## anatase TiO2, pair made of substitutional Al on the Ti site and the H interstitial, charge 0, C1 symmetry, local vibrational mode: the highest of 2, mainly a stretch of O-H
RPBE at r²SCAN's lattice results
vibrational frequency in the harmonic approximation: 3521 1/cm

## dimerized Si(100) slab (2×1 reconstruction, one terminal H per dimer atom), band of the C-C stretch of CH bonded to two C and Ru (mixed with the skeletal bend at Ru bonded to five C and three Si; the lower in wavenumber of 2 such; one mode per cell) at the reacting site after the step Si-H* + RuCp2 → Si-Ru(C5H5)* + CpH, 1.2 nm² cell
PBEsol results
remark: the product may have lower forms
vibrational frequency in the harmonic approximation: 1105 1/cm

## α-cristobalite SiO2(101) with 4.9 single silanols per nm², band of the antisymmetric C-H stretch of CH3 bonded to N (the lower in wavenumber of 2 such; 3 modes per cell) at the reacting site after the step O-Hf(C5H5)(NMe2)2* → O-HfH(C5H5)(NMe2)* + MeN=CH2 (earlier: HfCp(NMe2)3 binds at O-H and loses NMe2 as HNMe2), 1.6 nm² cell
rev-vdW-DF2 results
remark: such values missed their lab check in r2SCAN+rVV10; the product may have lower forms
harmonic freq. (intensity-weighted avg.): 2949 1/cm

## clean Ge(001)-(2×1) surface, band of the symmetric Si-H stretch of SiH2 bonded to Ge and Si (one mode per cell) at the reacting site after the step Si2H6(g) → Si2H5* + H* (at neighbouring atoms of two dimers in one row (bare Ge and bare Ge)), 2.6 nm² cell
rev-vdW-DF2 results
remark: the product may have lower forms
vibrational frequency in the harmonic approximation: 2110 1/cm

## AlN(10-10), with one NH2 on each top Al and one H on each top N, band of the C-H stretch of CH3 bonded to N (mixed with the antisymmetric C-H stretch of CH3 bonded to N; the 2nd highest in wavenumber of 3 such; one mode per cell) at the reacting site after the step N-H* + Hf(NMe2)4 → N-Hf(NMe2)3* + HNMe2, 0.9 nm² cell
r²SCAN+rVV10 results
remark: noisy force constants; the product may have lower forms
vibrational frequency in the harmonic approximation: 2954 1/cm
Morse-estimated fundamental ν01: 2824 1/cm
ν̃_harm with H replaced by ²H: 2178 1/cm

## (0001) surface of β-Si3N4 bearing 6.0 NH2 and 6.0 NH per square nanometer, band of the Si-N stretch of NH2 bonded to Si (mixed with the bend of CH bonded to two C and Hf; motion of the slab's own bonds; one mode per cell) at the reacting site after the step N-H* + Hf(MeCp)2Me(OMe) → N-Hf(MeCp)2(OMe)* + CH4, 1.5 nm² cell
rev-vdW-DF2 results
remark: such values missed their lab check in r2SCAN+rVV10; the product may have lower forms
vibrational frequency in the harmonic approximation: 810 1/cm

## (0001) facet of hexagonal wurtzite ZnO hydroxylated to 5.6 bridging OH sites per nm², band of the skeletal bend at Mo bonded to Cl and four O (mixed with the Zn-O stretch of O bonded to Mo and Zn; the higher in wavenumber of 2 such; one mode per cell) at the reacting site after the step O-H* + MoO2Cl2 → O-MoO2Cl* + HCl, 1.1 nm² cell
r²SCAN+rVV10 results
remark: such values missed their lab check in r2SCAN+rVV10; the slab has an unscreened polarization field; the product may have lower forms
vibrational frequency in the harmonic approximation: 419 1/cm
ν̃_harm with H replaced by ²H: 418 1/cm

## 4H-SiC(11-20) surface with all other sites capped by H, band of the bend of SiH bonded to three C (mixed with the motion of the slab's own bonds; skeletal bend at C bonded to four Si; the 2nd highest in wavenumber of 3 such; 8 modes per cell) at the reacting site after the step SiH4(g) → SiH3* + H* (at two bonded surface atoms (bare Si and bare C)), 1.1 nm² cell
PBEsol results
remark: the product may have lower forms; less sure, as it couples to atoms that were held
harmonic freq. (intensity-weighted avg.): 772 1/cm